Relaxed structures from a DFT study of Hf on Al's site next to Y on Al's site in AlN (P63mc)

They can include metastable forms and reference structures, such as a clean host or a free molecule. Learned potentials proposed many of the starting structures, and made any amorphous part.

A periodic cell (Al148HfN150Y, charge +1), relaxed in r2SCAN:
300
Lattice="15.5355 0 0 -7.7677 13.4541 0 0 0 14.9367" pbc="T T T"
Al 0.01 1.801 0.002
Al 3.104 1.799 0.002
Al 6.197 1.813 -0.001
Al 12.472 1.873 0.006
Al -1.544 4.501 0.004
Al 1.555 4.481 0.002
Al 4.657 4.484 0.001
Al 7.755 4.502 0.004
Al 10.875 4.503 0
Al -0.015 7.149 0
Al -3.11 7.175 0
Al 3.114 7.153 -0.001
Al 6.222 7.157 0.004
Al 9.322 7.177 0
Al -4.663 9.865 0
Al 7.783 9.859 0.001
Al -6.196 12.559 0.004
Al -3.139 12.559 0
Al 6.304 12.557 0.006
N 1.548 9.597 1.814
N -0.237 12.688 1.814
N 3.337 12.691 1.827
N 0.005 1.798 1.9
N 3.098 1.799 1.9
N 6.179 1.841 1.897
N 9.318 1.79 1.9
N 12.461 1.843 1.899
N -1.552 4.484 1.902
N 1.553 4.475 1.9
N 4.657 4.483 1.899
N 7.765 4.489 1.905
N 10.873 4.488 1.903
N -0.025 7.119 1.899
N 3.129 7.123 1.897
N -3.111 7.174 1.903
N 6.216 7.172 1.905
N 9.319 7.175 1.9
N -4.664 9.865 1.903
N -1.547 9.871 1.902
N 4.655 9.868 1.9
N 7.768 9.865 1.903
N -6.215 12.561 1.902
N -3.17 12.565 1.899
N 6.272 12.563 1.899
Al 1.554 0.899 2.492
Al 4.645 0.906 2.488
Al 13.997 0.907 2.495
Al 7.708 0.953 2.493
Al 10.922 0.98 2.509
Al 0.001 3.589 2.492
Al 3.106 3.588 2.491
Al 6.203 3.609 2.498
Al 9.318 3.6 2.498
Al 12.437 3.617 2.504
Al -1.57 6.262 2.5
Al 1.552 6.262 2.488
Al 4.673 6.259 2.498
Al 7.771 6.282 2.496
Al 10.87 6.283 2.493
Al -0.03 8.888 2.492
Al 3.125 8.891 2.493
Al -3.112 8.968 2.491
Al 6.222 8.962 2.498
Al 9.322 8.964 2.493
Y 1.524 11.644 2.483
Al -4.684 11.656 2.5
Al -1.64 11.677 2.492
Al 4.755 11.661 2.509
Al 7.796 11.654 2.503
N 1.552 0.897 4.392
N 4.659 0.898 4.391
N 7.765 0.893 4.398
N 10.876 0.895 4.401
N 13.979 0.896 4.397
N -0.002 3.588 4.392
N 3.107 3.588 4.391
N 6.213 3.592 4.396
N 9.32 3.584 4.396
N 12.427 3.591 4.4
N -1.559 6.277 4.397
N 1.553 6.278 4.391
N 4.663 6.277 4.396
N 7.768 6.28 4.393
N 10.873 6.279 4.391
N -3.106 8.971 4.391
N 0.004 8.97 4.397
N 3.102 8.971 4.398
N 6.209 8.972 4.396
N 9.32 8.968 4.391
N -4.665 11.658 4.397
N -1.552 11.665 4.397
N 4.659 11.664 4.401
N 7.768 11.659 4.4
N 1.553 11.661 4.662
Al 0.002 1.796 4.982
Al 3.105 1.796 4.981
Al 6.207 1.8 4.987
Al 9.318 1.793 4.996
Al 12.433 1.801 4.997
Al -1.552 4.485 4.987
Al 1.553 4.483 4.98
Al 4.658 4.484 4.986
Al 7.766 4.487 4.984
Al 10.872 4.489 4.985
Al -3.11 7.177 4.983
Al -0.003 7.168 4.987
Al 3.108 7.167 4.987
Al 6.214 7.174 4.984
Al 9.321 7.176 4.983
Al -4.662 9.865 4.983
Al -1.554 9.867 4.987
Al 4.658 9.865 4.996
Al 7.769 9.864 4.985
Al -6.214 12.56 4.987
Al -3.115 12.56 4.987
Al 6.222 12.559 4.997
Al 1.552 9.833 5.069
Al -0.03 12.574 5.069
Al 3.132 12.573 5.07
N 0 1.795 6.879
N 3.105 1.795 6.879
N 6.211 1.798 6.884
N 9.323 1.79 6.899
N 12.426 1.796 6.896
N -1.553 4.484 6.883
N 1.553 4.484 6.879
N 4.658 4.484 6.882
N 7.766 4.486 6.881
N 10.873 4.487 6.881
N -3.109 7.176 6.88
N -0.003 7.172 6.884
N 3.108 7.172 6.884
N 6.213 7.175 6.881
N 9.32 7.176 6.88
N 1.552 9.84 6.95
N -4.662 9.866 6.88
N -1.553 9.868 6.888
N 4.657 9.871 6.899
N 7.768 9.865 6.881
N -6.215 12.559 6.883
N -3.112 12.558 6.884
N -0.024 12.57 6.95
N 6.214 12.555 6.896
N 3.131 12.572 6.953
Al 1.554 0.899 7.469
Al 4.656 0.899 7.47
Al 7.757 0.911 7.497
Al 10.879 0.908 7.511
Al 13.987 0.901 7.472
Al 0.001 3.588 7.469
Al 3.105 3.588 7.47
Al 6.211 3.592 7.47
Al 9.32 3.595 7.47
Al 12.428 3.596 7.47
Al -1.558 6.277 7.469
Al 1.552 6.275 7.47
Al 4.662 6.275 7.47
Al 7.768 6.28 7.469
Al 10.873 6.281 7.47
Al -3.111 8.968 7.469
Al -0.013 8.957 7.495
Al 3.113 8.955 7.497
Al 6.219 8.966 7.47
Al 9.322 8.968 7.47
Al -4.665 11.659 7.469
Al -1.571 11.657 7.495
Al 1.554 11.661 7.474
Al 4.671 11.66 7.511
Al 7.774 11.657 7.47
N 1.553 0.898 9.368
N 4.657 0.899 9.368
N 7.761 0.906 9.389
N 10.875 0.899 9.419
N 13.988 0.901 9.367
N 0 3.588 9.368
N 3.106 3.588 9.368
N 6.212 3.591 9.368
N 9.32 3.597 9.366
N 12.427 3.595 9.367
N -1.558 6.279 9.366
N 1.553 6.275 9.368
N 4.662 6.277 9.368
N 7.769 6.28 9.366
N 10.873 6.281 9.368
N -3.113 8.967 9.367
N -0.009 8.963 9.387
N 3.11 8.961 9.389
N 6.221 8.965 9.366
N 9.321 8.968 9.368
N -4.663 11.658 9.366
N -1.564 11.656 9.387
N 1.557 11.663 9.403
N 4.661 11.661 9.419
N 7.773 11.657 9.367
Al 0.006 1.798 9.958
Al 3.105 1.796 9.958
Al 6.201 1.802 9.96
Al 9.308 1.813 9.954
Al 12.445 1.809 9.951
Al -1.551 4.488 9.954
Al 1.553 4.483 9.958
Al 4.658 4.484 9.956
Al 7.764 4.49 9.955
Al 10.874 4.491 9.956
Al -3.11 7.175 9.956
Al -0.003 7.165 9.957
Al 3.107 7.162 9.96
Al 6.216 7.171 9.955
Al 9.321 7.176 9.957
Al 4.67 9.847 9.954
Al -4.663 9.866 9.956
Al -1.566 9.86 9.961
Al 1.55 9.856 9.955
Al 7.772 9.864 9.956
Al -6.211 12.559 9.953
Al -3.119 12.561 9.957
Al -0.012 12.561 9.955
Al 3.103 12.556 9.993
Al 6.235 12.566 9.951
N 9.304 1.819 11.844
N 12.452 1.814 11.844
N 4.673 9.84 11.844
N 6.243 12.569 11.844
N 0.005 1.798 11.859
N 3.104 1.797 11.857
N 6.202 1.801 11.856
N -1.548 4.489 11.851
N 1.554 4.482 11.857
N 4.657 4.484 11.855
N 7.761 4.491 11.853
N 10.874 4.489 11.857
N -3.109 7.175 11.856
N -0.001 7.161 11.85
N 3.106 7.163 11.856
N 6.215 7.169 11.853
N 9.32 7.176 11.857
N 1.548 9.849 11.864
N -4.663 9.866 11.856
N -1.564 9.861 11.853
N 7.77 9.865 11.857
N -6.209 12.562 11.851
N -3.122 12.565 11.85
N -0.019 12.562 11.864
N 3.106 12.557 11.982
Al 1.557 0.898 12.445
Al 4.653 0.9 12.446
Al 7.756 0.915 12.427
Al 13.993 0.904 12.441
Al 10.876 0.981 12.378
Al 0.002 3.591 12.445
Al 3.106 3.588 12.446
Al 6.209 3.595 12.444
Al 9.313 3.612 12.445
Al 12.436 3.61 12.441
Al -1.557 6.277 12.443
Al 1.551 6.272 12.446
Al 4.663 6.272 12.444
Al 7.768 6.28 12.446
Al 10.874 6.284 12.447
Al -0.023 8.946 12.428
Al -3.116 8.965 12.449
Al 3.116 8.951 12.427
Al 6.23 8.952 12.445
Al 9.324 8.967 12.447
Al 1.492 11.626 12.427
Al 4.733 11.621 12.378
Al -4.665 11.659 12.443
Al -1.586 11.653 12.428
Al 7.79 11.657 12.441
N 1.553 0.897 14.347
N 4.657 0.898 14.348
N 7.766 0.924 14.322
N 13.977 0.895 14.35
N 10.881 1.093 14.277
N -0.001 3.589 14.347
N 3.106 3.588 14.346
N 6.212 3.598 14.343
N 9.308 3.629 14.346
N 12.441 3.632 14.339
N -1.563 6.276 14.34
N 1.552 6.276 14.349
N 4.667 6.273 14.343
N 7.771 6.281 14.345
N 10.873 6.286 14.346
N -0.044 8.926 14.317
N 6.243 8.939 14.346
N -3.118 8.964 14.349
N 3.129 8.956 14.322
N 9.326 8.965 14.346
N -1.614 11.645 14.317
N 4.832 11.569 14.277
N -4.668 11.655 14.34
N 7.811 11.651 14.339
N 1.418 11.583 14.386
Hf 3.161 12.59 14.761
Al 9.283 1.862 14.934
Al 1.52 9.738 14.899
Al 4.7 9.801 14.934
Al -1.568 9.859 14.928
Al -0.129 12.594 14.899

A periodic cell (Al148HfN150Y, net moment 1 μB), relaxed in r2SCAN:
300
Lattice="15.5355 0 0 -7.7677 13.4541 0 0 0 14.9367" pbc="T T T"
Al -0.032 1.803 0.006
Al 12.452 1.801 0.007
Al -1.56 4.488 0.001
Al 1.541 4.496 0.002
Al 10.873 4.487 0
Al -3.11 7.166 0.001
Al 0.004 7.151 0.004
Al 3.091 7.195 0.004
Al 9.327 7.184 0.006
Al -4.695 9.826 0.001
Al 1.563 9.852 0.004
Al 4.658 9.868 -0.001
Al 0.043 12.54 0.006
Al 6.197 12.561 0.001
N -0.002 1.796 1.907
N 3.114 1.786 1.899
N 9.322 1.789 1.9
N 12.433 1.798 1.907
N -1.556 4.485 1.901
N 1.554 4.481 1.904
N 4.662 4.489 1.903
N 7.765 4.492 1.901
N 10.872 4.484 1.901
N -3.107 7.175 1.902
N -0.002 7.168 1.905
N 3.101 7.177 1.905
N 6.213 7.177 1.9
N 9.324 7.176 1.906
N -4.666 9.859 1.905
N -1.55 9.865 1.9
N 1.554 9.857 1.908
N 4.659 9.866 1.902
N 7.767 9.867 1.902
N 0.016 12.546 1.933
N -6.218 12.554 1.904
N 3.112 12.558 1.905
N 6.211 12.56 1.903
N -3.12 12.527 2.055
N 6.227 1.812 2.181
Al 1.551 0.896 2.498
Al 10.881 0.896 2.494
Al 13.981 0.897 2.497
Al -0.002 3.589 2.492
Al 3.112 3.588 2.494
Al 9.315 3.586 2.49
Al 12.427 3.589 2.492
Al -1.555 6.276 2.493
Al 1.554 6.276 2.494
Al 4.657 6.285 2.492
Al 7.767 6.284 2.494
Al 10.874 6.277 2.492
Al -3.108 8.967 2.495
Al 0.006 8.96 2.496
Al 3.109 8.967 2.494
Al 6.212 8.97 2.489
Al 9.313 8.964 2.497
Al -4.702 11.632 2.547
Al 1.57 11.65 2.502
Al 4.662 11.659 2.491
Al 7.758 11.659 2.493
Al 4.657 0.903 2.588
Al 7.793 0.879 2.571
Al 6.216 3.627 2.566
Al -1.516 11.642 2.557
N 1.551 0.896 4.398
N 10.88 0.897 4.394
N 13.982 0.896 4.393
N -0.002 3.588 4.39
N 3.109 3.585 4.398
N 9.319 3.587 4.395
N 12.428 3.589 4.39
N -1.555 6.277 4.39
N 1.553 6.277 4.391
N 4.658 6.283 4.393
N 7.769 6.284 4.393
N 10.874 6.279 4.39
N -3.108 8.969 4.395
N 0 8.965 4.394
N 3.11 8.968 4.392
N 6.214 8.97 4.389
N 9.319 8.968 4.394
N -4.678 11.647 4.43
N -1.542 11.651 4.438
N 1.563 11.652 4.403
N 4.663 11.658 4.39
N 7.764 11.66 4.392
N 4.637 0.889 4.466
N 7.796 0.88 4.456
N 6.215 3.624 4.452
Al -0.004 1.796 4.979
Al 3.095 1.797 5.013
Al 6.219 1.8 4.97
Al 9.336 1.796 5.004
Al 12.432 1.796 4.98
Al -1.555 4.485 4.98
Al 1.551 4.485 4.978
Al 4.653 4.498 5.003
Al 7.776 4.497 5.004
Al 10.875 4.485 4.978
Al -3.108 7.172 4.98
Al 0 7.17 4.981
Al 3.106 7.177 4.98
Al 6.213 7.178 4.98
Al 9.322 7.176 4.981
Al -4.666 9.854 4.998
Al -1.551 9.852 4.999
Al 1.558 9.86 4.983
Al 4.661 9.866 4.98
Al 7.765 9.866 4.982
Al -3.114 12.545 5.006
Al 0.017 12.545 5.019
Al -6.226 12.557 4.997
Al 3.114 12.556 4.982
Al 6.212 12.557 4.981
N -0.004 1.796 6.875
N 3.1 1.796 6.906
N 6.215 1.796 6.886
N 9.331 1.798 6.896
N 12.431 1.796 6.877
N -1.555 4.485 6.877
N 1.548 4.487 6.874
N 4.655 4.492 6.895
N 7.774 4.491 6.896
N 10.879 4.487 6.875
N -3.107 7.172 6.877
N -0.001 7.171 6.877
N 3.105 7.176 6.878
N 6.214 7.179 6.877
N 9.323 7.176 6.879
N -4.662 9.86 6.891
N -1.553 9.855 6.892
N 1.555 9.861 6.878
N 4.661 9.866 6.879
N 7.766 9.866 6.88
N -6.22 12.556 6.89
N -3.109 12.55 6.905
N 0.005 12.55 6.91
N 3.112 12.557 6.877
N 6.213 12.557 6.879
Al 1.542 0.897 7.469
Al 4.666 0.898 7.476
Al 7.769 0.903 7.47
Al 10.884 0.894 7.469
Al 13.981 0.897 7.467
Al -0.003 3.589 7.466
Al 3.099 3.597 7.468
Al 6.214 3.588 7.47
Al 9.329 3.594 7.47
Al 12.429 3.589 7.467
Al -1.554 6.277 7.468
Al 1.553 6.278 7.466
Al 4.66 6.287 7.47
Al 7.767 6.286 7.47
Al 10.875 6.278 7.468
Al -3.11 8.96 7.471
Al 0.006 8.962 7.469
Al 3.109 8.968 7.469
Al 6.213 8.97 7.47
Al 9.316 8.967 7.472
Al -4.666 11.656 7.476
Al -1.554 11.651 7.475
Al 1.566 11.653 7.469
Al 4.662 11.659 7.47
Al 7.762 11.658 7.472
N 1.538 0.895 9.357
N 4.664 0.897 9.394
N 7.771 0.903 9.374
N 10.886 0.891 9.36
N 13.981 0.896 9.364
N -0.004 3.589 9.364
N 3.097 3.601 9.353
N 6.214 3.59 9.376
N 9.329 3.597 9.358
N 12.428 3.589 9.365
N -1.555 6.278 9.366
N 1.553 6.279 9.363
N 4.66 6.29 9.363
N 7.766 6.289 9.363
N 10.874 6.279 9.366
N -3.112 8.96 9.364
N 0.008 8.962 9.362
N 3.109 8.97 9.366
N 6.213 8.972 9.369
N 9.316 8.969 9.367
N -1.554 11.647 9.371
N -4.667 11.657 9.376
N 1.569 11.652 9.358
N 4.662 11.659 9.368
N 7.762 11.658 9.368
Al 3.084 1.808 9.92
Al 9.34 1.803 9.934
Al 4.649 4.495 9.939
Al 7.777 4.495 9.94
Al -1.551 9.844 9.939
Al 0.014 12.548 9.922
Al -6.225 12.561 9.95
Al -0.008 1.797 9.955
Al 6.224 1.802 9.976
Al 12.431 1.795 9.955
Al -1.555 4.484 9.957
Al 1.547 4.489 9.956
Al 10.878 4.487 9.959
Al -3.109 7.17 9.958
Al 0.001 7.17 9.955
Al 3.105 7.178 9.956
Al 6.213 7.179 9.959
Al 9.321 7.176 9.956
Al -4.664 9.856 9.951
Al 1.557 9.863 9.958
Al 4.66 9.867 9.959
Al 7.764 9.866 9.959
Al -3.107 12.542 9.952
Al 3.111 12.556 9.959
Al 6.211 12.559 9.958
N 3.059 1.822 11.796
N 9.36 1.812 11.815
N 4.634 4.505 11.825
N 7.79 4.505 11.826
N -1.549 9.826 11.828
N -4.664 9.85 11.846
N 0.023 12.534 11.801
N -6.229 12.566 11.846
N -0.013 1.801 11.851
N 6.228 1.802 11.911
N 12.436 1.799 11.85
N -1.557 4.486 11.856
N 1.541 4.491 11.853
N 10.879 4.489 11.858
N -3.109 7.17 11.858
N -0.001 7.165 11.852
N 3.099 7.181 11.852
N 6.212 7.179 11.858
N 9.325 7.179 11.851
N 1.554 9.861 11.855
N 4.659 9.868 11.858
N 7.766 9.868 11.859
N -3.102 12.525 11.868
N 3.109 12.558 11.858
N 6.209 12.561 11.856
Al 4.597 0.909 12.337
Al 1.536 0.906 12.439
Al 7.843 0.866 12.382
Al 10.891 0.9 12.444
Al 13.979 0.899 12.446
Al -0.006 3.591 12.445
Al 3.097 3.599 12.431
Al 9.323 3.591 12.435
Al 12.428 3.588 12.446
Al 6.212 3.664 12.406
Al -1.555 6.276 12.445
Al 1.552 6.279 12.445
Al 4.652 6.291 12.447
Al 7.771 6.29 12.445
Al 10.873 6.279 12.446
Al -3.108 8.962 12.438
Al 0.01 8.952 12.441
Al 3.107 8.97 12.449
Al 6.211 8.972 12.449
Al 9.315 8.965 12.445
Al -4.698 11.64 12.415
Al -1.505 11.618 12.366
Al 4.66 11.661 12.45
Al 7.757 11.662 12.448
Al 1.563 11.653 12.457
N 8.051 0.775 14.22
N 4.373 0.905 14.164
N 6.206 3.876 14.249
N -1.403 11.515 14.247
N 1.482 0.898 14.344
N 10.947 0.894 14.344
N 13.979 0.898 14.347
N -0.01 3.594 14.35
N 3.091 3.618 14.342
N 9.315 3.592 14.346
N 12.428 3.592 14.349
N -1.557 6.277 14.347
N 1.552 6.277 14.347
N 4.632 6.338 14.345
N 7.787 6.334 14.343
N 10.874 6.279 14.349
N 0.028 8.922 14.344
N -3.113 8.963 14.349
N 3.109 8.973 14.347
N 6.209 8.978 14.347
N 9.304 8.956 14.345
N -4.799 11.583 14.304
N 4.662 11.656 14.348
N 7.731 11.657 14.347
N 1.592 11.623 14.356
Al 2.999 1.831 14.926
Y 6.254 1.773 14.899
Al 9.412 1.784 14.925
Al 4.638 4.559 14.927
Al 7.779 4.559 14.927
Al 6.21 7.189 14.931
Al -1.515 9.784 14.931
Al 7.758 9.866 14.935
Hf -3.03 12.529 14.931
Al -6.271 12.557 14.932
Al 3.117 12.554 14.935

A periodic cell (Al148HfN150Y, charge -1, net moment 2 μB), relaxed in r2SCAN:
300
Lattice="15.5355 0 0 -7.7677 13.4541 0 0 0 14.9367" pbc="T T T"
Al -0.002 1.793 0.001
Al 3.104 1.793 -0.001
Al 6.212 1.796 0.001
Al 9.317 1.796 0.005
Al 12.428 1.796 -0.001
Al 4.66 4.483 0.001
Al 7.766 4.485 0.006
Al 10.872 4.485 0.002
Al 6.213 7.172 0.005
Al 9.32 7.175 0.002
Al 1.547 9.864 0.023
Al 7.769 9.867 -0.001
Al -6.217 12.558 0.001
Al 6.215 12.559 0.005
N -0.006 7.137 1.849
N -1.591 9.882 1.849
N -0.003 1.789 1.898
N 3.101 1.792 1.895
N 6.208 1.797 1.898
N 9.315 1.794 1.904
N 12.43 1.795 1.894
N -1.558 4.468 1.884
N 1.552 4.464 1.883
N 4.659 4.48 1.898
N 7.764 4.484 1.903
N 10.871 4.484 1.899
N -3.114 7.173 1.885
N 3.113 7.153 1.87
N 6.21 7.171 1.904
N 9.317 7.174 1.899
N -4.678 9.873 1.884
N 4.679 9.874 1.882
N 7.769 9.869 1.894
N -6.221 12.558 1.898
N -3.127 12.567 1.883
N -0.018 12.575 1.87
N 3.122 12.571 1.882
N 6.213 12.558 1.904
N 1.54 9.86 1.984
Al -0.085 8.921 2.424
Al 1.55 0.896 2.489
Al 4.654 0.9 2.488
Al 7.757 0.901 2.504
Al 10.877 0.908 2.49
Al 13.979 0.897 2.492
Al -0.004 3.583 2.487
Al 3.105 3.582 2.488
Al 6.21 3.587 2.494
Al 9.318 3.588 2.495
Al 12.426 3.586 2.488
Al -1.565 6.261 2.474
Al 1.556 6.261 2.457
Al 4.658 6.269 2.504
Al 7.766 6.277 2.495
Al 10.873 6.278 2.492
Al 3.157 8.935 2.451
Al -3.129 8.97 2.474
Al 6.224 8.967 2.49
Al 9.317 8.969 2.488
Al -4.668 11.661 2.487
Al -1.569 11.673 2.457
Al 1.548 11.723 2.451
Al 4.659 11.66 2.493
Al 7.765 11.659 2.492
N 1.576 6.233 4.338
N -0.246 8.829 4.272
N 3.285 8.867 4.325
N -1.583 11.704 4.338
N 1.553 11.867 4.325
N 1.549 0.895 4.389
N 4.651 0.908 4.384
N 7.747 0.918 4.402
N 10.888 0.938 4.382
N 13.979 0.896 4.392
N -0.005 3.576 4.388
N 3.111 3.575 4.384
N 6.213 3.588 4.392
N 9.317 3.591 4.392
N 12.419 3.584 4.382
N -1.588 6.226 4.356
N 4.667 6.252 4.402
N 7.767 6.275 4.392
N 10.868 6.276 4.389
N -3.171 8.968 4.356
N 6.256 8.962 4.382
N 9.312 8.965 4.382
N -4.674 11.663 4.388
N 4.655 11.658 4.396
N 7.764 11.66 4.392
Hf 1.523 9.85 4.849
Al 0.001 7.086 4.945
Al -1.632 9.914 4.945
Al -0.003 1.789 4.982
Al 3.102 1.792 4.981
Al 6.203 1.801 4.985
Al 9.314 1.796 4.981
Al 12.433 1.807 4.984
Al -1.566 4.467 4.982
Al 1.556 4.464 4.975
Al 4.66 4.473 4.985
Al 7.765 4.484 4.98
Al 10.873 4.485 4.978
Al 3.095 7.146 5.008
Al -3.1 7.181 4.962
Al 6.211 7.17 4.981
Al 9.32 7.176 4.978
Al -4.683 9.866 4.982
Al 4.722 9.855 4.994
Al 7.781 9.865 4.984
Al -6.221 12.559 4.982
Al -3.125 12.572 4.975
Al -0.032 12.563 5.008
Al 3.127 12.617 4.994
Al 6.213 12.558 4.987
N -0.019 6.854 6.8
N -1.842 10.012 6.8
N 0 1.785 6.88
N 3.103 1.793 6.88
N 6.209 1.804 6.888
N 9.319 1.807 6.887
N 12.437 1.806 6.883
N -1.585 4.423 6.881
N 1.581 4.426 6.875
N 4.666 4.477 6.888
N 7.766 4.485 6.882
N 10.869 4.484 6.881
N -3.11 7.175 6.877
N 3.119 7.167 6.915
N 6.223 7.168 6.887
N 9.317 7.172 6.881
N -4.731 9.872 6.881
N 4.774 9.868 6.884
N 7.782 9.869 6.883
N 1.956 10.1 6.912
N -6.223 12.563 6.88
N -3.145 12.612 6.875
N -0.003 12.573 6.915
N 6.222 12.563 6.884
N 3.164 12.656 6.884
Y 0.058 9.004 7.235
Al 1.552 0.897 7.468
Al 4.651 0.918 7.476
Al 7.764 0.913 7.482
Al 10.89 0.945 7.485
Al 13.981 0.899 7.469
Al -0.002 3.579 7.461
Al 3.12 3.57 7.476
Al 6.217 3.59 7.475
Al 9.317 3.595 7.472
Al 12.414 3.576 7.478
Al -1.584 6.205 7.469
Al 1.567 6.21 7.468
Al 4.672 6.268 7.482
Al 7.771 6.272 7.472
Al 10.872 6.278 7.464
Al -3.186 8.982 7.469
Al 3.236 8.985 7.504
Al 6.263 8.96 7.485
Al 9.303 8.964 7.478
Al -4.67 11.664 7.461
Al -1.608 11.707 7.468
Al 4.663 11.663 7.467
Al 7.768 11.66 7.469
Al 1.63 11.766 7.504
N 1.554 0.898 9.37
N 4.659 0.905 9.377
N 7.767 0.91 9.383
N 10.879 0.916 9.386
N 13.981 0.9 9.372
N 0 3.586 9.367
N 3.112 3.584 9.377
N 6.217 3.591 9.375
N 9.32 3.594 9.373
N 12.423 3.59 9.379
N -1.558 6.273 9.377
N 1.559 6.271 9.377
N 4.671 6.273 9.383
N 7.771 6.276 9.373
N 10.873 6.279 9.367
N -3.115 8.97 9.377
N 3.145 8.964 9.406
N 6.232 8.965 9.386
N 9.319 8.966 9.379
N -4.663 11.663 9.367
N -1.558 11.67 9.377
N 1.566 11.697 9.406
N 4.663 11.663 9.378
N 7.769 11.66 9.372
N 0.019 8.981 9.541
Al 0 1.795 9.956
Al 3.105 1.794 9.963
Al 6.213 1.799 9.964
Al 9.321 1.802 9.967
Al 12.433 1.801 9.968
Al -1.553 4.483 9.959
Al 1.554 4.48 9.959
Al 4.663 4.482 9.964
Al 7.768 4.486 9.964
Al 10.873 4.489 9.961
Al -3.106 7.177 9.955
Al 0.003 7.176 9.979
Al 3.112 7.173 9.965
Al 6.221 7.173 9.967
Al 9.323 7.174 9.961
Al -4.663 9.869 9.959
Al -1.552 9.87 9.979
Al 1.58 9.883 9.977
Al 4.68 9.87 9.979
Al 7.775 9.869 9.968
Al -6.214 12.559 9.956
Al -3.111 12.562 9.959
Al -0.001 12.564 9.965
Al 3.119 12.574 9.979
Al 6.217 12.56 9.957
N 0 1.792 11.856
N 3.104 1.793 11.86
N 6.212 1.798 11.862
N 9.322 1.8 11.864
N 12.432 1.796 11.865
N -1.555 4.478 11.857
N 1.555 4.476 11.857
N 4.662 4.482 11.862
N 7.767 4.486 11.863
N 10.872 4.486 11.86
N -3.111 7.174 11.856
N 0 7.157 11.884
N 3.11 7.175 11.871
N 6.219 7.174 11.864
N 9.32 7.174 11.86
N -4.668 9.87 11.857
N -1.57 9.877 11.884
N 1.581 9.883 11.888
N 4.673 9.87 11.878
N 7.771 9.87 11.865
N -6.217 12.559 11.856
N -3.114 12.564 11.857
N 0 12.562 11.871
N 3.115 12.568 11.878
N 6.218 12.561 11.858
Al 1.552 0.897 12.447
Al 4.658 0.901 12.447
Al 7.767 0.903 12.447
Al 13.984 0.898 12.449
Al -0.001 3.585 12.443
Al 3.108 3.586 12.447
Al 12.427 3.589 12.447
Al -1.559 6.273 12.443
Al 1.557 6.27 12.446
Al 4.664 6.276 12.447
Al 10.874 6.279 12.448
Al -3.116 8.969 12.443
Al 0.008 8.975 12.415
Al 9.321 8.969 12.447
Al -4.664 11.662 12.443
Al -1.56 11.669 12.446
Al 7.768 11.663 12.449
Al 10.876 0.906 12.453
Al 6.214 3.589 12.452
Al 9.32 3.591 12.453
Al 7.769 6.278 12.453
Al 3.114 8.973 12.461
Al 6.222 8.967 12.453
Al 1.559 11.666 12.461
Al 4.668 11.665 12.452
N 1.551 0.896 14.346
N 4.658 0.902 14.343
N 7.766 0.907 14.342
N 10.872 0.905 14.348
N 13.981 0.896 14.347
N -0.003 3.582 14.339
N 3.109 3.585 14.343
N 6.214 3.589 14.349
N 12.423 3.587 14.344
N -1.566 6.27 14.336
N 1.559 6.266 14.337
N 4.667 6.274 14.342
N 10.868 6.276 14.344
N -3.122 8.964 14.336
N 0.002 8.972 14.344
N 6.219 8.965 14.348
N 9.317 8.967 14.344
N -4.668 11.662 14.339
N -1.563 11.673 14.337
N 4.666 11.664 14.346
N 7.766 11.661 14.347
N 9.319 3.589 14.351
N 7.767 6.277 14.351
N 3.106 8.971 14.37
N 1.553 11.66 14.37
Al -1.557 4.479 14.93
Al 1.552 4.475 14.928
Al -3.113 7.173 14.929
Al -0.003 7.161 14.9
Al 3.11 7.162 14.922
Al -4.668 9.868 14.93
Al -1.568 9.872 14.9
Al 4.67 9.871 14.929
Al -3.117 12.563 14.928
Al -0.011 12.568 14.922
Al 3.115 12.565 14.929
